Computed values

crystal & space group & case & theory & a-axis κ$_{ph}$ within one 100 nm crystallite [W/mK] & intragranular κ$_{lat}$ along the b axis (grain size 100 nm) [W/mK] & intragranular κ$_{lat}$ along the c axis (grain size 100 nm) [W/mK] \\
\hline
monoclinic LaEr$_{3}$S$_{6}$ & No. 11 & temp. 300 K & r2SCAN meta-GGA & 1.6 & 3.1 & 2.1 \\
tetragonal Li$_{2}$EuGeS$_{4}$ & No. 121 & temp. 600 K & r2SCAN meta-GGA & 1.1 & 1.1 & 0.95 \\
kyawthuite (BiSbO$_{4}$) & - & temp. 300 K & r2SCAN meta-GGA & 5.3 & 4.2 & 6.1 \\
trigonal Ba$_{3}$Sb$_{2}$ & No. 164 & temp. 600 K & r²SCAN+rVV10 & 0.53 & 0.53 & 0.46 \\
SrCuInSe3 & P21/m & at 300 K & r²SCAN+rVV10 & 0.83 & 1.6 & 0.94 \\
monoclinic NaErO$_{2}$ & No. 15 & temp. 600 K & r2SCAN meta-GGA & 2.0 & 2.1 & 2.5 \\
hexagonal Gd$_{3}$CuSnS$_{7}$ & No. 173 & temp. 300 K & r2SCAN meta-GGA & 0.80 & 0.80 & 1.0 \\
orthorhombic KBaPO$_{4}$ & No. 62 & temp. 300 K & r2SCAN meta-GGA & 1.1 & 1.1 & 0.93 \\
CaNi2O4 & P2/c & at 600 K & r²SCAN+U & 2.9 & 4.3 & 2.5 \\
monoclinic Na$_{3}$Cd$_{2}$SbO$_{6}$ & No. 12 & temp. 300 K & r2SCAN meta-GGA & 3.4 & 3.3 & 2.2 \\
ZnIn2SnO6 & R3 & at 600 K & r2SCAN meta-GGA & 2.7 & 2.7 & 2.5 \\
fingerite (Cu$_{11}$V$_{6}$O$_{26}$) & - & temp. 300 K & r2SCAN meta-GGA & 1.6 & 1.3 & 2.2 \\